Calculated properties

We ran LDA on rhombohedral GeMoCSn (space group R3m, no. 160) and found that its energy of formation is 0.6 eV per atom.